DFT results

We ran transition-state theory on ωB97M-V//PBE0-D3(BJ) on the gas-phase reaction In(iPr-amd)3 + H2O → In(OH)(iPr-amd)2 + HiPr-amd (iPr-amd: N,N'-diisopropylacetamidinato) (remark: not checked against measurements; the saddle lies below the separated products; the barrier from the reactants' complex may be much higher) and found that its base-10 logarithm of the per-molecule reaction rate in s⁻¹ at 200 °C and p(co-reactant) = 100 Pa is 0.8, its base-10 logarithm of the per-molecule reaction rate in s⁻¹ at 300 °C and p(co-reactant) = 100 Pa is 1.0 and its base-10 logarithm of the per-molecule reaction rate in s⁻¹ at 400 °C and p(co-reactant) = 100 Pa is 1.1.